[r2SCAN] AgNa2Cl3 [#164], on the lattice of KNa2Cl3: G_VRH = 4.26 GPa, Young's modulus E in the Hill approximation = 11.84 GPa, C11 = 29.86 GPa, C12 = 13.50 GPa, C13 = 9.86 GPa
[SevenNet-0 (machine-learned potential)] PtAgO2 [#10]: G_VRH = 21.39 GPa, Young's modulus E in the Hill approximation = 60.13 GPa, Voigt-Reuss-Hill Poisson ratio ν_VRH = 0.405, v_L (polycrystal) = 3.719 km s⁻¹, transverse wave speed c_T in a polycrystalline solid = 1.483 km s⁻¹, Debye temperature from elastic constants = 206.1 K
[PBEsol] BaPb2Te2Se [#71], on the lattice of SrPb2Te2Se: G_VRH = 20.79 GPa, Young's modulus E in the Hill approximation = 55.06 GPa, Voigt-Reuss-Hill Poisson ratio ν_VRH = 0.325, v_L (polycrystal) = 3.260 km s⁻¹, transverse wave speed c_T in a polycrystalline solid = 1.662 km s⁻¹
[PBEsol] HgSnBi [#107] (remark: doubtful: it relaxed to a cell whose proportions differ from the given one's by over 8%): G_VRH = 3.93 GPa, Young's modulus E in the Hill approximation = 11.56 GPa, C11 = 75.55 GPa, C12 = 53.14 GPa, C13 = 58.46 GPa, C33 = 66.26 GPa
[PET-OMat-S (machine-learned potential)] MnPtS2 [#166]: G_VRH = 49.08 GPa, Young's modulus E in the Hill approximation = 125.8 GPa, C11 = 109.7 GPa, C12 = 40.17 GPa, C13 = 81.06 GPa, C33 = 432.6 GPa
[SevenNet-l3i5 (machine-learned potential)] FeCo7 [#187]: G_VRH = 72.10 GPa, Young's modulus E in the Hill approximation = 178.0 GPa, C11 = 194.4 GPa, C12 = 78.64 GPa, C13 = 41.06 GPa, C33 = 302.3 GPa
[PET-OMat-S (machine-learned potential)] Ti5Au [#123]: G_VRH = 47.32 GPa, Young's modulus E in the Hill approximation = 123.4 GPa, C11 = 170.2 GPa, C12 = 53.14 GPa, C13 = 87.57 GPa, C33 = 145.1 GPa
[EAM (force field)] Co3Fe [#59]: G_VRH = 53.55 GPa, Young's modulus E in the Hill approximation = 145.6 GPa, Voigt-Reuss-Hill Poisson ratio ν_VRH = 0.359, v_L (polycrystal) = 5.318 km s⁻¹, transverse wave speed c_T in a polycrystalline solid = 2.494 km s⁻¹, Debye temperature from elastic constants = 373.4 K
[PET-OMat-S (machine-learned potential)] WNi5Al4 [#123]: G_VRH = 72.78 GPa, Young's modulus E in the Hill approximation = 192.0 GPa, C11 = 233.9 GPa, C12 = 147.5 GPa, C13 = 158.0 GPa, C33 = 201.8 GPa
[MACE-MPA-0 (machine-learned potential)] MnFe2Pd2Ni7 [#25]: G_VRH = 89.48 GPa, Young's modulus E in the Hill approximation = 231.2 GPa, Voigt-Reuss-Hill Poisson ratio ν_VRH = 0.292, v_L (polycrystal) = 5.811 km s⁻¹, transverse wave speed c_T in a polycrystalline solid = 3.150 km s⁻¹, Debye temperature from elastic constants = 455.5 K
[PET-OMat-S (machine-learned potential)] Cu2SnSb [#38]: G_VRH = 22.53 GPa, Young's modulus E in the Hill approximation = 61.35 GPa, highest Gamma-point phonon wavenumber of the calculated cell = 174.9 cm^-1, Voigt-Reuss-Hill Poisson ratio ν_VRH = 0.361, v_L (polycrystal) = 3.580 km s⁻¹, transverse wave speed c_T in a polycrystalline solid = 1.668 km s⁻¹
[r2SCAN] BaFeSO6 [#149]: G_VRH = 57.30 GPa, Young's modulus E in the Hill approximation = 149.4 GPa, C11 = 262.3 GPa, C12 = 108.0 GPa, C13 = 62.21 GPa, C33 = 182.0 GPa
[PBEsol] Mg2ZnO3 [#164]: G_VRH = 97.29 GPa, Young's modulus E in the Hill approximation = 244.9 GPa, C11 = 319.9 GPa, C12 = 99.14 GPa, C13 = 88.52 GPa
[PET-OMat-S (machine-learned potential)] FeCo2Zn3 [#65]: G_VRH = 40.94 GPa, Young's modulus E in the Hill approximation = 111.4 GPa, Voigt-Reuss-Hill Poisson ratio ν_VRH = 0.361, v_L (polycrystal) = 4.770 km s⁻¹, transverse wave speed c_T in a polycrystalline solid = 2.227 km s⁻¹, Debye temperature from elastic constants = 322.5 K
[PBEsol] ordered Ba0.25Ca0.75S [#123]: G_VRH = 34.23 GPa, Young's modulus E in the Hill approximation = 85.13 GPa, C11 = 97.23 GPa, C12 = 46.98 GPa, C13 = 20.95 GPa
[PET-OMat-S+D3(BJ) (machine-learned potential)] ordered Hg0.2Mg0.8S [#82]: G_VRH = 16.99 GPa, Young's modulus E in the Hill approximation = 46.49 GPa, C11 = 76.88 GPa, C12 = 46.82 GPa, C13 = 52.52 GPa, C33 = 71.09 GPa